{"formula": "AlN", "case": "vacancy-C pair (Vac(Al)–C(N)), charge -1, spin 1/2, about Cs symmetry, nucleus: Al with 4 N at 1.86 to 1.89 Å, 1.89 Å from the atom with the most spin", "xc": "PBEsol on HSE06 geometries", "remark": "this charge is never the stable one", "quadrupole coupling eQVzz/h of ²⁷Al [MHz]": -4.12, "net spin on the atom (in its Voronoi cell) [electrons]": 0.004}
{"formula": "alpha-Al₂O₃", "sg": "R3̄c", "case": "Sb-for-Al substitution, charge -1, spin 1/2, about C3 symmetry, nucleus: Al with 6 O at 1.85 to 2.00 Å, 4.63 Å from the atom with the most spin, mean of 3 alike", "xc": "DFT-HSE06", "quadrupole coupling eQVzz/h of ²⁷Al [MHz]": 2.67, "field-gradient asymmetry η": 0.29, "net spin on the atom (in its Voronoi cell) [electrons]": 0.002, "net s spin on the atom (in its PAW sphere) [electrons]": 0.001, "net p spin on the atom (in its PAW sphere) [electrons]": 0.001}